Crystal	Symmetry	Case	Functional	Remark	Calculated widest gap near the Fermi level [eV]	Calculated gap between filled and empty levels [eV]	lab value
GeSi3O8	Cmmm	neutral Si vacancy (site 2 of 2), 24-atom cell	PBE+D3(BJ)	doubtful: the moment doesn't fit the electron count, so bands are partly filled on this k-mesh	3.986	0.000	-
calcite calcium carbonate	R-3c	-	HSE06@PBE	-	7.223	7.223	-
GaAl4Sb5	Imm2	neutral Sb-on-Al antisite (site 1 of 2), 30-atom cell	r2SCAN	-	0.610	0.465	Al0.8Ga0.2Sb (alloy, F-43m): band gap = 1.49 eV (300 K, cast ingot, p-type 8.6e17 to 2.8e18 cm-3, optical)
cubic germanium(IV) nitride	I-43d	point defect B_Ge, 1/12 substitution	PBEsol	-	1.869	0.000	-